Simulation summary

PBE+SOC run on Ag3Zn (space group Pm-3m) finished: density of states within about 0.2 eV of the Fermi level = 0.270 states/eV per atom, mean Fermi velocity = 12.31 10⁵ m/s
PBE+D3(BJ) run on Sb2STe2 (space group C2/m) (remark: doubtful) finished: density of states within about 0.2 eV of the Fermi level = 0.053 states/eV per atom
rVV10 run on Hf3NbN4 (space group C2/m), (100) facet, slab thickness = 15.5 Å finished: density of states within about 0.2 eV of the Fermi level = 0.425 states/eV per atom
GGA-PBEsol run on orthorhombic PtSi (space group Pnma), (100) surface, 8.4 Å film finished: density of states within about 0.2 eV of the Fermi level = 0.317 states/eV per atom
GGA-PBE run on V2RhCoGe2 (space group Pmn21), (100) facet, slab thickness = 7.4 Å finished: density of states within about 0.2 eV of the Fermi level = 0.970 states/eV per atom
PBE+D3 run on Hg2In (space group I4/mmm), (100) facet, slab thickness = 9.2 Å finished: density of states within about 0.2 eV of the Fermi level = 0.381 states/eV per atom
GGA-PBEsol run on MoCo2B4, thin film exposing the (001) face, about 12 Å thick, with nickel in place of the outermost cobalt finished: density of states within about 0.2 eV of the Fermi level = 0.267 states/eV per atom
r²SCAN run on TaNbC2 (space group P-6m2) finished: density of states within about 0.2 eV of the Fermi level = 0.753 states/eV per atom, mean Fermi velocity = 3.576 10⁵ m/s
WC run on Fe2STe (space group P21/m) (remark: doubtful) finished: density of states within about 0.2 eV of the Fermi level = 0.565 states/eV per atom, spin polarisation near the Fermi level = 17.13 %, largest spin moment on one atom = 1.995 μB
PBE+D3 run on LiAg2 (space group P-3m1), (0001) facet, slab thickness = 6.8 Å finished: density of states within about 0.2 eV of the Fermi level = 0.313 states/eV per atom
optB86b-vdW run on TaWSi4 (space group Cmmm), (010) facet, slab thickness = 16.0 Å finished: density of states within about 0.2 eV of the Fermi level = 0.357 states/eV per atom
GGA-PBEsol run on Mg3Sn, thin film exposing the (0001) face, about 13 Å thick, with indium in place of the outermost magnesium (remark: doubtful) finished: density of states within about 0.2 eV of the Fermi level = 0.452 states/eV per atom
GGA-PBE run on RuCoSi2 (space group P21) finished: density of states within about 0.2 eV of the Fermi level = 0.315 states/eV per atom, spin polarisation near the Fermi level = -19.73 %, largest spin moment on one atom = 0.802 μB
GGA-PBEsol run on AlB2-type ThAl2, (11-20) facet, slab thickness = 4.4 Å finished: density of states within about 0.2 eV of the Fermi level = 1.451 states/eV per atom
r²SCAN run on Ru3Ga (space group I4/mmm), (100) surface, 7.4 Å film finished: density of states within about 0.2 eV of the Fermi level = 1.355 states/eV per atom
WC run on MoNi4 (space group I4/m) finished: density of states within about 0.2 eV of the Fermi level = 1.070 states/eV per atom
GGA-PBEsol run on Zr3WRu2Si3 (space group Amm2), (010) facet, slab thickness = 11.8 Å finished: density of states within about 0.2 eV of the Fermi level = 0.631 states/eV per atom
DFT-LDA run on Fe2PtNi (space group Pmmm) finished: density of states within about 0.2 eV of the Fermi level = 0.662 states/eV per atom, mean Fermi velocity = 3.934 10⁵ m/s, spin polarisation near the Fermi level = -39.54 %, largest spin moment on one atom = 2.617 μB
GGA-PBE run on ScTaC2 (space group R-3m), (11-20) surface, 4.8 Å film finished: density of states within about 0.2 eV of the Fermi level = 0.492 states/eV per atom
r²SCAN run on α-Sn, (110) facet, hydrogen-terminated film, 18.8 Å thick (remark: doubtful) finished: density of states within about 0.2 eV of the Fermi level = 0.012 states/eV per atom
GGA-PBE run on GeO2, thin film exposing the (001) face, about 7 Å thick, with niobium in place of the outermost germanium finished: density of states within about 0.2 eV of the Fermi level = 0.353 states/eV per atom
GGA-PBE run on Hf2Cd (space group I4/mmm), (001) facet, slab thickness = 20.6 Å finished: density of states within about 0.2 eV of the Fermi level = 1.022 states/eV per atom
WC run on Ru2PtNi (space group P4mm), (110) facet, slab thickness = 3.8 Å finished: density of states within about 0.2 eV of the Fermi level = 1.554 states/eV per atom
DFT-LDA run on PdNiGeSi, thin film exposing the (010) face, roughly 12 angstroms thick, using the ordered phase's crystallographic axes, outermost germanium atoms replaced by platinum finished: density of states within about 0.2 eV of the Fermi level = 0.503 states/eV per atom
r²SCAN run on Hf2Au, thin film exposing the (001) face, about 12 Å thick, with manganese in place of the outermost hafnium finished: density of states within about 0.2 eV of the Fermi level = 0.502 states/eV per atom, spin polarisation near the Fermi level = -6.87 %, largest spin moment on one atom = 4.346 μB
DFT-LDA run on Cu (space group Fm-3m), (110) facet, slab thickness = 6.3 Å (remark: doubtful) finished: density of states within about 0.2 eV of the Fermi level = 0.296 states/eV per atom
GGA-PBE run on hexagonal close-packed Al, (11-20) facet, slab thickness = 4.3 Å finished: density of states within about 0.2 eV of the Fermi level = 0.448 states/eV per atom
DFT-LDA run on In (space group I4/mmm), (001) facet, slab thickness = 13.6 Å finished: density of states within about 0.2 eV of the Fermi level = 0.462 states/eV per atom
GGA-PBE run on FeSi-type ReSi, (001) facet, slab thickness = 7.1 Å finished: density of states within about 0.2 eV of the Fermi level = 0.730 states/eV per atom
PW91 run on TaMo4 (space group Fmmm), (010) facet, slab thickness = 4.5 Å finished: density of states within about 0.2 eV of the Fermi level = 1.059 states/eV per atom
GGA-PBE run on VNbO4 (space group I-4m2) finished: density of states within about 0.2 eV of the Fermi level = 0.560 states/eV per atom, spin polarisation near the Fermi level = 89.70 %, largest spin moment on one atom = 1.357 μB
GGA-PBEsol run on CeMn2Ge2 (space group I4/mmm), (100) surface, 3.9 Å film (remark: doubtful) finished: density of states within about 0.2 eV of the Fermi level = 1.532 states/eV per atom, spin polarisation near the Fermi level = -60.09 %, largest spin moment on one atom = 2.471 μB